DFT results

hexagonal Mn3Pb (space group P6_3/mmc) by GGA-PBEsol → max. atomic spin moment m_s 1.577 Bohr magnetons
RbKAuAs (space group Ama2), at 1.5 GPa by r2SCAN meta-GGA (remark: without LO-TO splitting) → highest Γ-point phonon frequency 217 1/cm
MoNb6In (space group Pm-3) by GGA-PBEsol → shear modulus (VRH average) 71.89 GPa, polycrystalline Young's modulus (Hill) 191.3 GPa, C11 326.6 GPa, C12 118.6 GPa, C44 55.93 GPa, Poisson's ratio ν_H in the Hill approximation 0.330
trigonal K2ZnSnBi2 (space group P3m1) by HSE06 hybrid DFT → frequency of the lowest Γ-point optical mode (negative values denote imaginary frequencies) 13.75 1/cm
tetragonal MgHgGe2P4 (space group I-4) by PET-MAD-S 1.6+D3(BJ) (machine-learned potential) → C44 45.12 GPa, highest zone-center phonon frequency of the computed cell 383.6 1/cm, Poisson's ratio ν_H in the Hill approximation 0.297, longitudinal sound speed in the polycrystalline material 4.991 km s⁻¹, transverse acoustic velocity v_T in polycrystalline form 2.680 km s⁻¹, θ_D from elastic constants 318.3 K
trigonal MgCd2S3 (space group P-3m1) by GGA-PBEsol (remark: without LO-TO splitting) → highest Γ-point phonon frequency 315 1/cm
trigonal InAlBAs3 (space group P3m1) by HSE06 hybrid DFT → compression modulus 76 GPa
LaPdMnGe2 (space group I-4m2), +2% biaxial strain in the (110) plane by GGA-PBEsol (remark: without LO-TO splitting) → highest Γ-point phonon frequency 227 1/cm